Computed values

r²SCAN+rVV10 gives Pnma SrZrO3(010) on a C2/m Ga2O3(100) substrate a work per unit area to separate the interface into two free surfaces of 1.96 J m-2, a shortest interatomic distance across the interface of 1.99 Å and an interface dipole barrier of -1.45 eV.
r²SCAN+rVV10 gives Pm-3m Ti3InN(100) on a Pm-3m BaZrO3(100) substrate a shortest interatomic distance across the interface of 2.07 Å and an interface dipole barrier of 1.14 eV.
r²SCAN+rVV10 predicts that Fm-3m CaS(100) on a Pnnm FeP2(101) substrate has a work per unit area to separate the interface into two free surfaces of 0.740 J m-2, a shortest interatomic distance across the interface of 2.51 Å and an interface dipole barrier of -1.48 eV.
r²SCAN+rVV10 predicts that Fm-3m Ca(110) on a Cmce CoGe2(201) substrate has a work per unit area to separate the interface into two free surfaces of 2.12 J m-2, a shortest interatomic distance across the interface of 2.51 Å and a contact potential difference Φ(Ca) − Φ(CoGe2) of -1.89 eV.
r²SCAN+rVV10 with HSE06 band edges predicts that monolayer MoTe2 on VTe2 (remark: this method failed a lab check: a barrier's change between two contacts, against spectra) has a Schottky barrier height for electrons of 0.981 eV and a Schottky barrier height for holes of 0.395 eV.
r²SCAN predicts that Ca on GaP(001) has an interfacial energy per unit area (γ_int) of -2.74 J m-2.
r²SCAN+rVV10 gives Fm-3m BaTe(100) on I4/mmm SrO2(001), fit 2 a work per unit area to separate the interface into two free surfaces of 0.436 J m-2, a shortest interatomic distance across the interface of 2.72 Å and an interface dipole barrier of 0.402 eV.
r²SCAN+rVV10 predicts that P4/nmm HfSiS(001) on Fm-3m BaSe(100) (remark: this method failed a lab check: work of separation) has a work per unit area to separate the interface into two free surfaces of 0.358 J m-2.
r²SCAN+rVV10 predicts that Rh(001) bonded to SiO2(0001) (quartz structure) has an interface distance d_int of 3.07 Å.
r²SCAN+rVV10 predicts that Ir(111) bonded to CaTiO3(100) (orthorhombic perovskite structure) (remark: this method failed a lab check: a work of adhesion's change between two substrates) has a reversible work per unit area to separate the interface into two free surfaces of 1.07 J m-2, a work of adhesion W_ad (at most 2γ_metal) of 1.07 J m-2 and a contact angle θ of 129 °.
r²SCAN+rVV10 with HSE06 band edges predicts that the P6_3mc GaN(10-10)/6H SiC(10-10) interface, fit 3 has a valence-band offset (GaN minus SiC) of -0.818 eV and a conduction-band offset (GaN minus SiC) of -0.533 eV.
r²SCAN+rVV10 predicts that Pm-3m KMgF3(110) on Pnma GdGaO3(001) has a work per unit area to separate the interface into two free surfaces of 2.20 J m-2, a shortest interatomic distance across the interface of 2.03 Å and an interface dipole barrier of -0.186 eV.
r²SCAN+rVV10 predicts that P4/nmm PbClF(001) on a Pa-3 PtP2(100) substrate has a work per unit area to separate the interface into two free surfaces of 0.740 J m-2, a shortest interatomic distance across the interface of 2.64 Å and an interface dipole barrier of -0.209 eV.
r²SCAN+rVV10 gives 1L-BiTeCl/1L-phosphorene (remark: unreliable, as it has next to no gap) an interlayer binding energy of 12.0 meV Å⁻², a vertical distance between the layers of 3.40 Å and an interfacial dipole step ΔV of -0.0152 eV.
r²SCAN gives BaCuAlSi2S7 (space group P31) a V/N of 22.0 Å^3/atom.
r²SCAN+rVV10 predicts that P2/c ZnWO4(010) on a P6_3/mmc BaNiO3(11-20) substrate has a work per unit area to separate the interface into two free surfaces of 1.14 J m-2, a shortest interatomic distance across the interface of 2.10 Å and an interface dipole barrier of 1.15 eV.